Calculated properties

Q: What does r2SCAN give for AlGaPAs [I-4m2]?
A: The mean atomic volume is 18 A^3/atom.

Q: What does PBEsol give for Y3PtZn2 [P-3m1]?
A: The mean atomic volume is 21 A^3/atom.